Calculated properties

Compound & Symmetry & Functional & Polycrystalline transverse sound velocity [km/s] & Elastic Debye temperature θ$_{D}$ [K] \\
\hline
AsBiPSb & P1, triclinic & MACE-MPA-0 (machine-learned potential) & 1.476 & 163.9 \\